* zincblende Al0.75Sc0.25N with 2.08% La cation substitution, stress-free, one quasi-random Al35Sc12LaN48 cell: DFT (PBEsol) (remark: not checked against measurements) unit-cell dimension a 4.518 Å
* amorphous SiO2 with 4.1×10¹⁴ OH/cm², (cyclopentadienyl)tris(dimethylamido)hafnium adsorbed on a full inhibitor layer of 2,2,6,6-tetramethyl-3,5-heptanedione (enol) (bound by Hthd + OH* → C11H19O2* + H2O; 1.4 per nm²), less one molecule per cell,, 1.45 nm² cell: ωB97M-V//r2SCAN+rVV10 (remark: not checked against measurements; one patch of a glass that a learned potential made; the slab has a lower form) molecular adsorption energy (negative if bound) -1.13 eV
* beta-Si3N4 (P6_3/m), N antisite on the Si site, net spin 1 μB at charge +2 and 0 μB at charge +1: DD-r2SCAN (remark: a lower electronic state was found; such values missed their lab check) reorganization energy in charge state +1, from the optimized geometry of charge state +2 1.39 eV
* an O vacancy with added H and F near the interface of amorphous Al2O3 on bixbyite In2O3(001), 0.0 Å into the bixbyite In2O3 from interface 1: HISS (remark: one site in one model; not checked against measurements) binding energy (positive if bound) relative to a free H atom and a free F atom (charge +2 before and after) 9.39 eV, binding energy (positive if bound) relative to a free H atom and a free F atom (charge 0 before and after) 7.43 eV, binding energy (positive if bound) relative to a free H atom and a free F atom (Fermi level at the VBM of bixbyite In2O3) 9.39 eV, binding energy (positive if bound) relative to a free H atom and a free F atom (Fermi level at mid-gap of bixbyite In2O3) 9.39 eV, binding energy (positive if bound) relative to a free H atom and a free F atom (Fermi level at the CBM of bixbyite In2O3) 8.12 eV
* rocksalt-structured AlN with 16.7% of its cation sites taken by Zn and 16.7% by Ti, stress-free, one quasi-random Al32Zn8Ti8N48 cell: DFT (PBEsol) (remark: the same calculation in r2SCAN+rVV10 missed its lab check) ΔE relative to wurtzite 173.6 meV per formula unit
* single Ti atom on free-standing monolayer 1H-MoTe2 with one Te of the top layer substituted by O, where it lands from above, in a periodic sheet of 63 atoms: HSE06+rVV10 on r2SCAN+rVV10 geometries HOMO energy referenced to vacuum at the atom-bearing face -5.08 eV, E_LUMO vs. vacuum level on the side with the atom -4.22 eV
* AlN (wurtzite), Mg content 16.7% and Hf content 16.7% of cation sites, (0001) film at +3% biaxial strain, one quasi-random Al32Mg8Hf8N48 cell: r2SCAN+rVV10 (remark: this method missed its lab check) high-frequency dielectric constant perpendicular to the c axis 4.83, optical dielectric constant along the c-axis 5.11
* W (Im-3m), Pb on W's site at the top of the slip by 1/2[1-11] on (110): PBEsol on r2SCAN geometries (remark: not checked against measurements) E_seg at the site nearest the fault plane, negative for binding -1.210 eV
* Ag_W defect in a free-standing 2H-WSe2 monolayer: r2SCAN+rVV10 + spin-orbit coupling (remark: such values missed their lab check) trap level Et − Ev (+1/0) -0.04 eV, trap depth Ec − Et (+1/0) 1.45 eV, ε(+1/0) − E_vac -5.13 eV, trap level Et − Ev (0/−1) 0.80 eV, trap depth Ec − Et (0/−1) 0.61 eV, ε(0/-1) − E_vac -4.29 eV
* the reaction CC(O)O* → CO2* + C* on Rh(211): optB88-vdW//rev-vdW-DF2 (remark: not checked against measurements) surface reaction energy ΔE, each adsorbate in its own cell -0.23 eV
* gas-phase formation of Rh(OOH)(CO)2 and HCl from RhCl(CO)2 and H2O2 by protonolysis: ωB97X-D3(BJ) new Rh–O bond length in the first product 1.97 Å, Mayer bond order of the new Rh-O bond in the first product 0.87, Rh Hirshfeld charge (first product) 0.22 e, new H–Cl bond length in the second product 1.28 Å, Mayer bond order of the new H-Cl bond in the second product 0.99
* cleavage of the Ge–Si bond by aqueous F⁻ in the GeHF2-SiH3 cluster model of SiGe, 3 further explicit waters, etchant at 1 mol/L, associative path: PBE0-D3(BJ)/SMD//B3LYP-D4 (remark: this method missed its lab check; no saddle was found, so a constrained structure stands in for it; in ωB97M-V/SMD it lies below a neighboring minimum, so is no barrier from that side) first transition-state free energy referenced to the reactants at infinite separation (germanium–fluorine bond formation, 25 °C) 36.1 kJ/mol
* a-InGaZnO (In:Ga:Zn = 1:1:4), O atom (bonded to 1 In and 3 Zn at 1.85 to 2.20 Å), defect-free, quenched sample 2: r2SCAN meta-GGA (remark: such values missed their lab check; a learned potential made the glass) oxygen-17 quadrupolar coupling C_Q 1.87 MHz, η (EFG) 0.49
* reaction Ir(C2H4)2(acac)(g) + 3/2 N2H4(g) → Ir(s) + 2 C2H4(g) + 3 HCN(g) + 2 CO(g) + 5 H2(g), acac: acetylacetonate: optB88-vdW//rev-vdW-DF2 (remark: this method missed its lab check, putting depositions too far uphill) electronic energy of reaction 6.12 eV, free energy of reaction, ΔGr, at 200 °C and a partial pressure of 1 bar for each gas -1.92 eV, free energy of reaction, ΔGr, at 300 °C and a partial pressure of 1 bar for each gas -3.28 eV, free energy of reaction, ΔGr, at 400 °C and a partial pressure of 1 bar for each gas -4.64 eV
* gas-phase reaction Ti(MeCp)(OtBu)3 → Ti(MeCp)(OH)(OtBu)2 + Me2C=CH2: transition-state theory on PBE0-D3(BJ) (remark: not checked against measurements) log10 of the first-order rate coefficient at the high-pressure limit, in s⁻¹, at 200 °C -11.7, log10 of the first-order rate coefficient at the high-pressure limit, in s⁻¹, at 300 °C -7.2, log10 of the first-order rate coefficient at the high-pressure limit, in s⁻¹, at 400 °C -4.1
* gaseous BBr3(py)⁻, doublet, anion of: tribromo(pyridine)boron: ωB97X-D3(BJ) shortest center-to-ligand B-Br distance 2.019 Å, largest B–Br separation between centre and ligand 2.051 Å, interatomic distance d(B-N) 1.505 Å, θ_min(Br–B–Br) 107 deg, max. bond angle Br-B-Br 108 deg, smallest angle between B–Br and B–N bonds at the same B atom 110 deg
* monoanion [MoO(OH)4]⁻ in water solution, distorted square pyramidal, doublet: B3LYP-D4/C-PCM with no outer waters max. harmonic vib. freq. 3768 cm⁻¹
* AlN (wurtzite), In content 4.17% and La content 4.17% of cation sites, stress-free, one quasi-random Al44In2La2N48 cell: DFT-LDA vL along c at constant D 9.87 km/s
* interstitial O at the Σ7 (321)[-111] symmetric tilt grain boundary in CsCl-type NiAl, one solute atom per 0.92 nm²: RPBE (remark: not checked against measurements) segregation energy of the most favorable segregation site, with respect to an interstitial site in bulk NiAl (negative for binding) -1.34 eV
* the gas-phase reaction Si(CH3)2(N(CH3)2)2 + Si(O)(OSiH3)3 → Si(CH3)2(N(CH3)2)(N(CH2)(CH3)) + Si(OH)(OSiH3)3, second reactant: a molecular model of a non-bridging oxygen, which is an Si-O radical; surface modeled: silica: r2SCAN-D4//ωB97X-D3(BJ) (remark: not checked against measurements) ΔH of reaction at 298 K -129.4 kJ/mol
* ZrCoP (Pnma), r2SCAN structure, axes b < a < c: LAK specific Sharvin conductance, (001) plane 0.0597 ×10¹⁵ S/m², specific Sharvin conductance, (100) plane 0.0480 ×10¹⁵ S/m², specific Sharvin conductance, (010) plane 0.0757 ×10¹⁵ S/m², specific Sharvin conductance, (110) plane 0.0709 ×10¹⁵ S/m², specific Sharvin conductance, (101) plane 0.0569 ×10¹⁵ S/m², specific Sharvin conductance, (011) plane 0.0731 ×10¹⁵ S/m²
* (2×2)-O_hcp/Ru(0001) at θ_O = 0.25, C atom (bonded to 3 H and Si; C-Si 1.86 Å; one of 2 alike) of intact adsorbed SiMe3(NMe2), coverage 0.99 per nm²: r2SCAN ΔSCF on r2SCAN+rVV10 geometries (remark: its lab check passed, but had no case like this; the hole is probably overscreened in this small cell) C 1s binding energy (referenced to the Fermi level, calibrated to one measured line) 284.31 eV
* amorphous Al2O3 with 7.2×10¹⁴ OH/cm², reaction O-H* + Hf(NMe2)4 → O-Hf(NMe2)3* + HNMe2 (Hf(NMe2)4 = tetrakis(dimethylamido)hafnium) at a full inhibitor layer of bis(dimethylamino)dimethylsilane (bound by SiMe2(NMe2)2 + H* → SiC4H12N* + C2H7N; 1.8 per nm²), less one molecule per cell,, 1.11 nm² cell: r2SCAN+rVV10 (remark: not checked against measurements; one patch of a glass that a learned potential made; the slab has a lower form) saddle-point energy relative to the isolated reactants -1.55 eV
* free-electron attachment to gas-phase Al(OH) producing the atomic aluminum anion and neutral OH: ωB97M-V//ωB97X-D3(BJ) (remark: not checked against measurements) 0 K thermochemical limit for the reaction 5.36 eV